DFT results

r2SCAN gives the La$_{2}$Pd$_{2}$In(2 0 1) surface (P4/mbm) (terminated by Pd over La) a work function of 3.07 eV.
r2SCAN gives the ordered Hf$_{0.5}$Ti$_{0.5}$N(0 0 1) surface (P4/mmm) (terminated by HfN over TiN) a work function of 2.14 eV.
r2SCAN predicts that the LaMg$_{2}$(0001) surface (P6$_{3}$/mmc) (terminated by half a plane of La over Mg) has a work function of 3.17 eV.
r2SCAN gives the Ti$_{2}$Sn(10$\bar{1}$0) surface (P6$_{3}$/mmc) (terminated by TiSn over 2 Ti) a work function of 4.20 eV.
r2SCAN predicts that the Sr$_{2}$Rh$_{4}$Sn$_{3}$Sb(1 0 0) surface (P$\bar{4}$m2) (terminated by SrRh$_{2}$SnSb over SrRh$_{2}$Sn$_{2}$) has a work function of 3.82 eV.
r2SCAN gives the HgCd$_{2}$O$_{3}$(0 1 1) surface (Imm2) (terminated by O over Cd) a work function of 5.91 eV.
r2SCAN+rVV10 gives the La$_{6}$P$_{3}$SeS$_{2}$(1 0 0) surface (C2/m) (terminated by La$_{2}$PS over La$_{2}$PS) a work function of 2.58 eV.
r2SCAN predicts that the (011) surface of ZrMnSi2 (Immm) (ending in Zr over Mn2Si4) has a work function of 3.47 eV.
r2SCAN gives the (11-21) surface of ScPdGe (P-62m) (ending in PdGe over Sc) a work function of 4.25 eV.
r2SCAN gives the Mg$_{2}$FeIr$_{5}$B$_{2}$(1 1 0) surface (P4/mbm) (terminated by MgIr$_{2}$ over B) a work function of 4.81 eV.
r2SCAN gives the (101) surface of ZrAg2 (I4/mmm) (ending in half a plane of Zr over Ag) a work function of 3.65 eV.
r2SCAN gives the NbAs(1 0 3) surface (I4$_{1}$md) (terminated by Nb over NbAs) a work function of 3.78 eV.
r2SCAN gives the (10-11) surface of Ti6GaN (R-3) (ending in Ga over Ti) a work function of 4.34 eV.
r2SCAN gives the BiCu$_{2}$O$_{4}$(2 1 1) surface (I4$_{1}$/a) (terminated by O over Cu) a work function of 5.63 eV.
r2SCAN predicts that the Fe$_{4}$AgAl$_{5}$(1 0 1) surface (P4/mmm) (terminated by Fe over Al) has a work function of 4.05 eV.
r2SCAN gives the (0001) surface of Ca3ScAl8 (R3m) (ending in half a plane of Ca over 3 Al and Sc) a work function of 2.44 eV.
r2SCAN gives the Heusler ScPd$_{2}$Sn(1 0 0) surface (Fm$\bar{3}$m) (terminated by half a plane of Pd over ScSn) a work function of 4.23 eV.
r2SCAN predicts that the Mg$_{6}$Ir(0 0 1) surface (Cmcm) (terminated by half a plane of Mg over Mg) has a work function of 3.23 eV.
r2SCAN gives the Ba$_{3}$Al$_{2}$SnSi(1 0 1) surface (Imm2) (terminated by Ba over Sn) a work function of 2.38 eV.
r2SCAN predicts that the (0001) surface of C14 YOs2 (P63/mmc) (ending in Os over Y) has a work function of 3.10 eV.
r2SCAN predicts that the Ca$_{2}$AuZn(0 1 1) surface (Amm2) (terminated by half a plane of Ca over Ca and Au) has a work function of 2.76 eV.
r2SCAN predicts that the CrB-type SrSi(0 1 0) surface (terminated by Sr over Si) has a work function of 1.64 eV.
r2SCAN predicts that the (0001) surface of Zr5Sb3P (P63/mcm) (ending in Zr (out of Zr2P) over Zr3Sb3) has a work function of 3.15 eV.
r2SCAN predicts that the HfAg(0 0 1) surface (P4/nmm) (terminated by Ag over Hf) has a work function of 4.16 eV.